First-principles data

compound & case & method & remark & integrated s spin density within the atom's PAW sphere [electrons] & p-projected spin density integrated over the atomic PAW sphere [electrons] & d-orbital spin population in the atom's PAW sphere [electrons] \\
\hline
amorphous InGaZnO4 of low density (5.53 g/cm³) & Zn atom (neighbours O at 1.87, 1.94, 1.95 and 2.06 Å; nearest metal Ga at 2.87 Å; 3.35 Å from the defect) at interstitial H (charge 0; as H on metal; nearest metals Zn at 1.8 Å, Zn at 1.8 Å, Zn at 2.5 Å, Zn at 2.6 Å and Ga at 2.8 Å) & DFT-r2SCAN & a learned potential made the glass; the structure isn't a minimum in HSE06; this form is never the stable one in HSE06 & -0.001 & 0.000 & 0.009 \\